Simulation summary

[RPA@PBEsol] Zr₃VN₄ in #221 (remark: not the ground state; doubtful: it includes the strain energy of another functional's geometry): formation enthalpy = -1.58 eV/atom
[PBEsol] Ag₃Te₂ in #3, Li_Ag center (10-fold site), 1/18 substitution: substitutional energy = -1.26 eV
[r2SCAN] Ti2Ru3Ga in P4/mmm, (101) surface, 11.5 Å film: electron work function = 3.66 eV
[r2SCAN] PdPt₂NiGe₂ in #156, (112̄0) slab, t_film = 4.0 Å: average nearest-neighbour interatomic distance = 2.404 Å, slab thickness between the outermost nuclei = 2.376 Å, shortest interatomic distance = 2.290 Å
[HSE06] platinum, (311) slab, t_film = 3.5 Å: DOS near EF (about ±0.2 eV) = 1.178 states/eV per atom
[MACE-MPA-0 (machine-learned potential)] ZrNbAlC in #164: lowest optical phonon frequency at Γ (imaginary shown as negative) = 67.84 cm^-1
[HSE06+D3(BJ)] C₃Se₂Cl₄ in #11, neutral V_Se center, 36-atom cell, μi = μi(pure element) (remark: doubtful: it includes the strain energy of another functional's geometry): E_form = 1.94 eV
[PBEsol] NiBiTe in P3m1, In substituting for Bi, 1 in 9: DOS near EF (about ±0.4 eV) = 0.471 states/eV per atom
[r2SCAN] TiCo₈ in #139, (101) slab, t_film = 9.5 Å (remark: doubtful): average nearest-neighbour interatomic distance = 2.394 Å, slab thickness between the outermost nuclei = 8.338 Å, shortest interatomic distance = 2.331 Å
[WC] Co₅NiGa₆ in #65: net spin moment = 0.12 μB/atom
[optB88-vdW] PtGaSi in #129: DOS near EF (about ±0.4 eV) = 0.309 states/eV per atom
[HSE06] InAsF₆ in #148, (112̄0) slab, t_film = 7.6 Å: surface energy = 0.06 J m⁻²
[r2SCAN+SOC] AuCu₅Sn₃Bi₃ in #156, neutral V_Cu center (site 4 of 5), 36-atom cell, μi = μi(pure element) (remark: doubtful: it includes the strain energy of another functional's geometry): E_form = 0.41 eV
[AM05] KTlCl₂ in #166, neutral Hᵢ center, 28-atom host supercell (remark: doubtful: differences from other cells or methods may come from unequal k-meshes, smearings or other settings): highest spin moment of any atom = 0.302 μ_B
[r2SCAN+rVV10] WSnS₄ in #1: DOS near EF (about ±0.4 eV) = 0.335 states/eV per atom, VRH shear modulus G = 23.29 GPa, Young's modulus (Voigt–Reuss–Hill average) = 58.44 GPa, Hill-averaged Poisson ratio = 0.254
[r2SCAN] Mg₁₄CuAl in #187, neutral Cuᵢ center, 48-atom host supercell: greatest distance moved by any host atom = 0.657 Å